DFT results

- Li₄ZnN₂ (space group #166): LDA conduction-band effective mass 0.65 m0
- Au8InSn2 (space group C2/m), (001) surface, 12.9 Å film: vdW-DF work function φ 4.5 eV
- Mg₆YAg₄ (space group #187), neutral vacant Mg site (Va_{Mg}) (4-fold site), 33-site supercell: HSE06 density of states N(E) averaged over approximately EF ± 0.4 eV 0.369 states/eV per atom
- LaInO (space group P4/nmm), neutral In-on-La antisite, 24-atom cell: HSE12s+SOC density of states N(E) averaged over approximately EF ± 0.4 eV 0.319 states/eV per atom
- Sr₂ZrTiO₆ (space group #12), neutral Ti-on-Zr antisite (Ti_{Zr}), 40-site supercell: r2SCAN average displacement of first-nearest-neighbor atoms away from the defect site -0.093 Å, maximum change in position of a host atom 0.157 Å
- Sc₂Ru₃Al (space group #65): PET-MAD-S 1.6 (machine-learned potential) ΔEf -0.6 eV per atom
- In₄Al₃As₄Sb₃ (space group #44): r2SCAN unit-cell parameter a 4.326 Å, lattice constant b 4.339 Å, unit cell dimension c 42.87 Å
- V₃Fe (space group #223), Cr at the Fe position (Cr_{Fe}), substituted fraction x = 1/8: OFR2 (remark: doubtful: it includes the strain energy of another functional's geometry) substitution energy E_sub 0.8 eV
- Ti₃MoRh (space group #63): PBEsol (remark: without LO-TO splitting) highest phonon wavenumber at q = 0 (without LO–TO splitting) 303 cm⁻¹
- FeCo₃Pd₂ (space group #164): HSE06 net magnetic moment μ 1.6 μB per atom
- V₄MnAl (space group #123), (110)-oriented surface, 6.3 Å thick layer: PBEsol (remark: doubtful) work function φ 4.7 eV
- Sc₂ZrPd (space group #123), (110)-oriented surface, 7.0 Å thick layer: HSE06 calculated band gap 0.0 eV
- LiCuIn₂S₄ (space group #82), Ni at the Cu position (Ni_{Cu}), substituted fraction x = 1/4: PBEsol total spin moment ms of the cell 1 Bohr magnetons, maximum atom-resolved spin moment 0.750 Bohr magnetons
- Pb2Ge5Se5Te2 (space group Imm2): PET-MAD-S 1.6 (machine-learned potential) ΔEf -0.2 eV per atom
- HfZrCGe (space group #187), neutral Zr-on-Ge antisite (Zr_{Ge}) (next to 6 Hf), pure-element reservoirs, 32-atom supercell: PET-MAD-S 1.6 (machine-learned potential) formation energy 2.7 eV
- Ta2Ni5 (space group C2/c), neutral Ta interstitial, 28-atom cell: rVV10 density of states N(E) averaged over approximately EF ± 0.4 eV 0.692 states/eV per atom
- Pb₂Sn₂SeTe₃ (space group #12): LDA (remark: doubtful: the gap is so narrow that the bands may be inverted) reciprocal of the direction-averaged inverse hole effective mass 0.071 m0
- CuSbS (space group #62), (010)-oriented surface, 5.9 Å thick layer: r2SCAN electron affinity 4.4 eV
- LiCN (space group #62), (110)-oriented surface, 10.1 Å thick layer: HSE06 calculated smallest valence-to-conduction band gap at the same k-point 7.075 eV
- Pd₂Cu₉Au₃ (space group #139): optPBE-vdW calculated band gap 0.0 eV
- Ta₂Zn₃Al₃ (space group #47), Ag at the Zn position (Ag_{Zn}) (next to 4 Al, 4 Ta and 4 Zn), substituted fraction x = 1/12: HSE06 density of states N(E) averaged over approximately EF ± 0.4 eV 0.231 states/eV per atom
- Ga₃NAs₂ (space group #20), neutral vacant N site (Va_{N}), pure-element reservoirs, 24-atom supercell: TM (remark: doubtful: it includes the strain energy of another functional's geometry) formation energy 2.0 eV
- Sc₃AlN₂ (space group #194), neutral vacant N site (Va_{N}), 48-site supercell: HISS density of states N(E) averaged over approximately EF ± 0.4 eV 0.289 states/eV per atom
- Ca₄CuAg₃Te₄F₄ (space group #121): r2SCAN atomic volume 20 Å³ per atom
- ZrTi₂N₃ (space group #164), neutral vacant Ti site (Va_{Ti}) (site 3 of 3), 48-site supercell: GAM density of states N(E) averaged over approximately EF ± 0.4 eV 0.377 states/eV per atom
- CdZnI₄ (space group #115), neutral vacant Zn site (Va_{Zn}), pure-element reservoirs, 24-atom supercell: LDA (remark: doubtful: it includes the strain energy of another functional's geometry) formation energy 2.9 eV
- Pt₉Pd₂Sb (space group #123), neutral Pd-on-Pt antisite (Pd_{Pt}) (site 4 of 4), 24-site supercell: r2SCAN average displacement of first-nearest-neighbor atoms away from the defect site 0.000 Å, maximum change in position of a host atom 0.052 Å
- Pd₂AuZn (space group #225), (110)-oriented surface, 11.0 Å thick layer: HSE03 (remark: doubtful: it includes the strain energy of another functional's geometry) surface energy γ 1.1 J/m²
- W₅S₇Se₃, two-dimensional structure: HSE06 (remark: doubtful) electron affinity 3.4 eV
- Co₃Ni₂Ag (space group #187): PBEsol atomic volume 12 Å³ per atom
- Y₃Pd₃Si₂Ge (space group #189): PET-OMat-S (machine-learned potential) polycrystalline shear modulus in the Voigt-Reuss-Hill approximation 47.55 GPa, E_VRH 123.6 GPa, C11 152.2 GPa, C12 69.92 GPa, C13 80.45 GPa, C33 160.8 GPa
- Zn₂VO₄ (space group #12), (100)-oriented surface, 10.2 Å thick layer: r2SCAN net magnetic moment μ 0.1 μB per atom